Calculated properties

GFN1-xTB (tight binding) run on NbWMo2S8 (Cm), at 1.5 GPa finished: cell volume per atom = 16.7 Å^3/atom